DFT results

When gaseous RuF2(CO) (name: carbonyldifluororuthenium) is calculated with ωB97M-V//ωB97X-D3(BJ), the Ru 4d component of the MO hosting the attached electron after geometry relaxation of the anion is 76 %, the Ru 5s component of the MO hosting the attached electron after geometry relaxation of the anion is 18 % and the r_rms of the extra electron's orbital in the relaxed anion is 1.3 angstrom.
When gaseous Ru(C2H4)(CO)3 (name: tricarbonyl(ethylene)ruthenium) is calculated with ωB97M-V//ωB97X-D3(BJ), the Ru 4d component of the MO hosting the attached electron after geometry relaxation of the anion is 42 %, the C 2p component of the MO hosting the attached electron after geometry relaxation of the anion is 24 %, the C 2s component of the MO hosting the attached electron after geometry relaxation of the anion is 13 %, the O 2p component of the MO hosting the attached electron after geometry relaxation of the anion is 9 %, the residual weight of the relaxed anion's extra-electron orbital after projecting out the occupied free-atom shells is 9 % and the r_rms of the extra electron's orbital in the relaxed anion is 1.8 angstrom.
When gaseous Ru(acac)2(CO) (name: bis(acetylacetonato)(carbonyl)ruthenium) is calculated with ωB97M-V//ωB97X-D3(BJ), the Ru 4d component of the MO hosting the attached electron after geometry relaxation of the anion is 68 %, the O 2p component of the MO hosting the attached electron after geometry relaxation of the anion is 11 %, the Ru 5s component of the MO hosting the attached electron after geometry relaxation of the anion is 10 %, the C 2p component of the MO hosting the attached electron after geometry relaxation of the anion is 4 % and the r_rms of the extra electron's orbital in the relaxed anion is 1.5 angstrom.
We ran ωB97M-V//ωB97X-D3(BJ) on gaseous Ru(acac)(CO) (name: (acetylacetonato)(carbonyl)ruthenium) (remark: a ground state's spin is unsure) and found that its Ru 4d component of the MO hosting the attached electron after geometry relaxation of the anion is 49 %, its Ru 5s component of the MO hosting the attached electron after geometry relaxation of the anion is 29 %, its O 2p component of the MO hosting the attached electron after geometry relaxation of the anion is 8 %, its C 2p component of the MO hosting the attached electron after geometry relaxation of the anion is 5 %, its residual weight of the relaxed anion's extra-electron orbital after projecting out the occupied free-atom shells is 5 % and its r_rms of the extra electron's orbital in the relaxed anion is 1.7 angstrom.
We ran ωB97M-V//ωB97X-D3(BJ) on gaseous RuI(CO)4 (name: tetracarbonyliodoruthenium) and found that its Ru 4d component of the MO hosting the attached electron after geometry relaxation of the anion is 41 %, its I 5p component of the MO hosting the attached electron after geometry relaxation of the anion is 20 %, its C 2p component of the MO hosting the attached electron after geometry relaxation of the anion is 17 %, its O 2p component of the MO hosting the attached electron after geometry relaxation of the anion is 10 %, its C 2s component of the MO hosting the attached electron after geometry relaxation of the anion is 8 % and its r_rms of the extra electron's orbital in the relaxed anion is 2.1 angstrom.